First-principles data

HSE06 on r2SCAN geometries predicts that an O atom (neighbours Ga at 1.87 Å (which has 4 O), Ga at 1.92 Å (4 O), Zn at 2.00 Å (4 O); 1.8 Å from the defect) at an O vacancy (charge +2; the missing O was bonded to 1 In, 1 Ga and 2 Zn; nearest metals Zn at 2.2 Å, Ga at 2.3 Å, Zn at 2.4 Å, In at 2.6 Å and Zn at 3.4 Å) in amorphous multicomponent oxide with In, Ga and Zn cations in a mole ratio of 2:1:3 (remark: such values missed their lab check; a learned potential made the glass; the sign means little, as η is near 1) has a nuclear quadrupole coupling constant C_Q of ¹⁷O of 3.07 MHz and a quadrupolar asymmetry of 0.85.
HSE06 on r2SCAN geometries gives an O atom (bonded to 1 In, 1 Ga and 1 Zn; 3.81 Å from the defect) at an O vacancy (charge 0; the missing O was bonded to 2 Ga and 1 Zn; nearest metals Ga at 1.5 Å, Ga at 1.5 Å, Zn at 2.0 Å, Ga at 2.9 Å and Zn at 3.5 Å) in amorphous multicomponent oxide with In, Ga and Zn cations in a mole ratio of 1:3:2 (remark: such values missed their lab check; a learned potential made the glass) a nuclear quadrupole coupling constant C_Q of ¹⁷O of 4.98 MHz.
LAK on r2SCAN geometries predicts that an O atom (bonded to 2 In and 1 Ga; 2.59 Å from the defect) at an O vacancy with two H 3.9 and 4.1 Å away (charge 0; as two H on metals; the missing O was bonded to 3 Ga; the metals nearest to the vacant site are Ga at 2.1 Å, Ga at 2.1 Å, Ga at 2.8 Å, Ga at 2.9 Å and Ga at 2.9 Å) in amorphous oxide of In and Ga in the atomic ratio 1:5 (remark: such values missed their lab check; a learned potential made the glass; includes a lasting rearrangement of the glass) has a nuclear quadrupole coupling constant C_Q of ¹⁷O of 4.72 MHz.
HSE06 on r2SCAN geometries predicts that an O atom (bonded to 1 In and 3 Zn; 2.94 Å from the defect) at interstitial H (charge -1; as H on metal; nearest metals In at 1.8 Å, Zn at 2.5 Å, Zn at 2.6 Å, Zn at 2.7 Å and Zn at 3.2 Å) in amorphous oxide of In and Zn in the atomic ratio 1:3 (remark: such values missed their lab check; a learned potential made the glass; usually not the lowest form at this charge) has a nuclear quadrupole coupling constant C_Q of ¹⁷O of -2.23 MHz.
LAK on r2SCAN geometries gives an O atom (bonded to 1 In, 1 Ga and 2 Zn; 3.43 Å from the defect) at an O vacancy holding one H (charge +1; as H on metal; the missing O was bonded to 2 Ga; nearest metals Ga at 1.8 Å, Ga at 2.4 Å, Zn at 2.7 Å, Ga at 2.9 Å and Zn at 3.0 Å) in amorphous multicomponent oxide with In, Ga and Zn cations in a mole ratio of 1:4:1 (remark: such values missed their lab check; a learned potential made the glass) a nuclear quadrupole coupling constant C_Q of ¹⁷O of -1.82 MHz.
LAK on r2SCAN geometries gives an O atom (bonded to 2 Ga and 1 Zn; 3.58 Å from the defect) at interstitial H (charge +1; as a hydroxyl; nearest metals Ga at 2.4 Å, Ga at 2.6 Å, Zn at 2.6 Å, Ga at 2.6 Å and Zn at 3.2 Å) in amorphous oxide of Ga and Zn in the atomic ratio 2:1 (remark: such values missed their lab check; a learned potential made the glass) a nuclear quadrupole coupling constant C_Q of ¹⁷O of 4.76 MHz.
HSE06 on r2SCAN geometries gives an O atom (bonded to 1 Ga and 3 Zn; 3.03 Å from the defect) at an O vacancy (charge +2; the missing O was bonded to 2 Ga and 2 Zn; nearest metals Ga at 2.2 Å, Zn at 2.4 Å, Zn at 2.5 Å, Ga at 2.6 Å and Ga at 3.2 Å) in amorphous Ga-Zn oxide (Ga:Zn = 1:1) (remark: such values missed their lab check; a learned potential made the glass) a nuclear quadrupole coupling constant C_Q of ¹⁷O of 2.13 MHz.
HSE06 on r2SCAN geometries gives an O atom (bonded to 1 Ga and 2 Zn; 2.77 Å from the defect) at interstitial H (charge -1; as a hydroxyl; nearest metals Ga at 2.5 Å, Zn at 2.6 Å, Ga at 2.7 Å, Zn at 2.7 Å and Zn at 2.7 Å) in amorphous oxide of Ga and Zn in the atomic ratio 1:2 (remark: such values missed their lab check; a learned potential made the glass; metals trap two of the electrons, and in HSE06 such forms are almost never as stable as charge +1) a nuclear quadrupole coupling constant C_Q of ¹⁷O of 4.20 MHz.
HSE06 on r2SCAN geometries gives an O atom (bonded to 4 Ga; 2.61 Å from the defect) at an O vacancy holding one H (charge -1; as H on metal; the missing O was bonded to 3 Ga; nearest metals Ga at 1.4 Å, Ga at 1.5 Å, Ga at 2.6 Å, Ga at 2.8 Å and Ga at 3.4 Å) in amorphous Ga2O3 (remark: such values missed their lab check; a learned potential made the glass; the structure isn't a minimum in HSE06; metals trap two of the electrons) a nuclear quadrupole coupling constant C_Q of ¹⁷O of 3.04 MHz.
DFT (r2SCAN) gives an O atom (bonded to 1 In, 1 Ga and 2 Zn at 1.84 to 2.25 Å) in amorphous multicomponent oxide with In, Ga and Zn cations in a mole ratio of 1:1:4 (defect-free, melt-quenched sample 5) (remark: such values missed their lab check; a learned potential made the glass) a nuclear quadrupole coupling constant C_Q of ¹⁷O of 3.04 MHz and a quadrupolar asymmetry of 0.73.
LAK on r2SCAN geometries gives an O atom (bonded to 2 In, 1 Ga and 1 Zn; 2.55 Å from the defect) at an O vacancy (charge +2; the missing O was bonded to 4 In; nearest metals In at 2.0 Å, In at 2.6 Å, In at 2.6 Å, In at 2.7 Å and In at 3.6 Å) in amorphous multicomponent oxide with In, Ga and Zn cations in a mole ratio of 4:1:1 (remark: such values missed their lab check; a learned potential made the glass; includes a lasting rearrangement of the glass) a nuclear quadrupole coupling constant C_Q of ¹⁷O of -1.62 MHz.
DFT (r2SCAN) predicts that an O atom (bonded to 1 In, 1 Ga and 1 Zn at 1.90 to 2.15 Å) in amorphous In-Ga-Zn oxide (In:Ga:Zn = 2:3:1) (defect-free, quenched sample 3) (remark: such values missed their lab check; a learned potential made the glass) has a nuclear quadrupole coupling constant C_Q of ¹⁷O of 2.89 MHz and a quadrupolar asymmetry of 0.50.
DFT (r2SCAN) gives an O atom (bonded to 4 In at 2.10 to 2.33 Å) (the higher in coupling of 2 such) in non-crystalline In2O3 (defect-free, melt-quenched sample 5) (remark: such values missed their lab check; a learned potential made the glass) a nuclear quadrupole coupling constant C_Q of ¹⁷O of 1.89 MHz and a quadrupolar asymmetry of 0.32.
LAK on r2SCAN geometries predicts that an O atom (of a hydroxyl; neighbours Zn at 1.97 Å (which has 4 O), Zn at 2.13 Å (5 O), In at 2.41 Å (6 O); H at 0.972 Å; 0.97 Å from the defect) at interstitial H (charge -1; as a hydroxyl; nearest metals Zn at 2.5 Å, Zn at 2.5 Å, In at 2.7 Å, In at 2.9 Å and Zn at 3.0 Å) in amorphous In-Zn oxide (In:Zn = 1:2) (remark: such values missed their lab check; a learned potential made the glass; it may ionize in a larger cell; metals trap two of the electrons, and in HSE06 such forms are almost never as stable as charge +1; includes a lasting rearrangement of the glass) has a nuclear quadrupole coupling constant C_Q of ¹⁷O of -6.32 MHz and a quadrupolar asymmetry of 0.38.
LAK on r2SCAN geometries gives an O atom (bonded to 4 In; 3.08 Å from the defect) at an O vacancy holding two H (charge 0; as two H on metals; the missing O was bonded to 2 In and 1 Zn; nearest metals Zn at 2.0 Å, In at 2.2 Å, In at 2.5 Å, Zn at 2.7 Å and In at 3.5 Å) in amorphous oxide of In and Zn in the atomic ratio 5:1 (remark: such values missed their lab check; a learned potential made the glass; includes a lasting rearrangement of the glass) a nuclear quadrupole coupling constant C_Q of ¹⁷O of -1.89 MHz.
LAK on r2SCAN geometries gives an O atom (neighbours Ga at 1.83 Å (which has 4 O), In at 2.18 Å (6 O), In at 2.21 Å (6 O); 3.71 Å from the defect) at an O vacancy with one H 2.3 Å away (charge -1; as H on metal; the missing O was bonded to 1 In and 2 Ga; the metals nearest to the vacant site are Ga at 1.5 Å, Zn at 1.6 Å, Zn at 2.3 Å, Ga at 2.5 Å and Ga at 3.0 Å) in non-crystalline InGaZnO4 (remark: such values missed their lab check; a learned potential made the glass; metals trap two of the electrons, and in HSE06 such forms are almost never as stable as charge +1) a nuclear quadrupole coupling constant C_Q of ¹⁷O of 4.43 MHz and a quadrupolar asymmetry of 0.38.
LAK on r2SCAN geometries predicts that an O atom (bonded to 3 Ga; 3.08 Å from the defect) at an O vacancy holding one H (charge -1; as H on metal; the missing O was bonded to 3 In and 1 Ga; nearest metals Ga at 1.5 Å, In at 2.4 Å, In at 2.4 Å, In at 2.5 Å and Ga at 3.6 Å) in amorphous oxide of In and Ga in the atomic ratio 1:1 (remark: such values missed their lab check; a learned potential made the glass; it may ionize in a larger cell; metals trap two of the electrons, and in HSE06 such forms are almost never as stable as charge +1) has a nuclear quadrupole coupling constant C_Q of ¹⁷O of 6.61 MHz.
DFT (r2SCAN) gives an O atom (bonded to 2 In and 2 Zn; 3.06 Å from the defect) at interstitial H (charge +1; as a hydroxyl; nearest metals Zn at 2.3 Å, Zn at 2.4 Å, In at 2.5 Å, In at 2.7 Å and Zn at 2.9 Å) in amorphous oxide of In and Zn in the atomic ratio 1:5 (remark: such values missed their lab check; a learned potential made the glass) a nuclear quadrupole coupling constant C_Q of ¹⁷O of 3.97 MHz and a quadrupolar asymmetry of 0.45.
DFT (r2SCAN) gives an O atom (bonded to 3 In; 3.38 Å from the defect) at interstitial H (charge -1; as a hydroxyl; nearest metals In at 2.1 Å, In at 2.4 Å, In at 2.4 Å, In at 2.7 Å and In at 2.8 Å) in amorphous oxide of In and Ga in the atomic ratio 2:1 (remark: such values missed their lab check; a learned potential made the glass; the structure isn't a minimum in HSE06; it may ionize in a larger cell; metals trap two of the electrons, and in HSE06 such forms are almost never as stable as charge +1) a nuclear quadrupole coupling constant C_Q of ¹⁷O of 4.46 MHz and a quadrupolar asymmetry of 0.24.
DFT (r2SCAN) predicts that an O atom (bonded to 2 In and 1 Ga at 1.84 to 2.12 Å) in amorphous multicomponent oxide with In, Ga and Zn cations in a mole ratio of 10:1:1 (defect-free, melt-quenched sample 5) (remark: such values missed their lab check; a learned potential made the glass) has a nuclear quadrupole coupling constant C_Q of ¹⁷O of 5.33 MHz and a quadrupolar asymmetry of 0.36.
LAK on r2SCAN geometries gives an O atom (bonded to 1 In and 2 Ga; 2.94 Å from the defect) at interstitial H (charge +1; as a hydroxyl; nearest metals Ga at 2.3 Å, Ga at 2.6 Å, In at 2.7 Å, Ga at 2.8 Å and In at 3.0 Å) in amorphous multicomponent oxide with In, Ga and Zn cations in a mole ratio of 1:2:1 (remark: such values missed their lab check; a learned potential made the glass) a nuclear quadrupole coupling constant C_Q of ¹⁷O of 5.50 MHz.
HSE06 on r2SCAN geometries gives an O atom (bonded to 2 In and 1 Ga; 3.74 Å from the defect) at interstitial H (charge +1; as a hydroxyl; nearest metals Ga at 2.4 Å, In at 2.6 Å, Ga at 2.7 Å, Ga at 2.7 Å and In at 3.2 Å) in amorphous In-Ga-Zn oxide (In:Ga:Zn = 3:2:1) (remark: such values missed their lab check; a learned potential made the glass) a nuclear quadrupole coupling constant C_Q of ¹⁷O of 5.84 MHz.
HSE06 on r2SCAN geometries predicts that an O atom (bonded to 3 Ga at 1.80 to 2.17 Å) in amorphous oxide of Ga and Zn in the atomic ratio 5:1 (defect-free, melt-quenched sample 5) (remark: such values missed their lab check; a learned potential made the glass; the sign means little, as η is near 1) has a nuclear quadrupole coupling constant C_Q of ¹⁷O of -5.60 MHz.
DFT (r2SCAN) predicts that an O atom (bonded to 2 In and 2 Zn; 2.98 Å from the defect) at interstitial H (charge -1; as a hydroxyl; nearest metals Zn at 2.4 Å, In at 2.6 Å, In at 2.7 Å, Zn at 2.8 Å and In at 2.9 Å) in amorphous oxide of In and Zn in the atomic ratio 2:1 (remark: such values missed their lab check; a learned potential made the glass; it may ionize in a larger cell; metals trap two of the electrons, and in HSE06 such forms are almost never as stable as charge +1; includes a lasting rearrangement of the glass) has a nuclear quadrupole coupling constant C_Q of ¹⁷O of 1.58 MHz and a quadrupolar asymmetry of 0.26.